[r²SCAN] Re at the Σ3 (112)[1-10] symmetric tilt grain boundary in bcc Mo, substituting for Mo 1.4 Å from the boundary plane, one solute atom per 0.73 nm² (remark: this method missed its lab check): segregation energy from a substitutional site in bulk Mo (negative if bound) = -0.15 eV